We ran r²SCAN on a (10-11) film of AlFe3Ge (≈8-Å-thick layer with the outermost Al substituted by In, indices in the ordered crystal's lattice basis) and found that its density of states within about 0.2 eV of the Fermi level is 0.577 states/eV per atom, its spin polarisation near the Fermi level is -25.18 % and its largest spin moment on one atom is 2.724 μB. When a (100)-oriented surface of Al2ZnPtCa in I4mm, no. 107 (film thickness 12.4 Å) is calculated with PBEsol, the density of states within about 0.2 eV of the Fermi level is 0.575 states/eV per atom. When the (110) surface of PdZn8 in I4/mmm (11.5 Å film) is calculated with r²SCAN, the density of states within about 0.2 eV of the Fermi level is 0.276 states/eV per atom. When a (110)-oriented surface of Ir5Mo4Mg in P4/mmm, no. 123 (film thickness 7.8 Å) is calculated with LDA (remark: doubtful), the density of states within about 0.2 eV of the Fermi level is 0.912 states/eV per atom.